DFT results

In3Al2Sb5 (space group R3m), Si substituting for Al (site 2 of 2), 1 in 8 by HSE06 => calculated gap between the highest occupied and lowest unoccupied levels 0.000 eV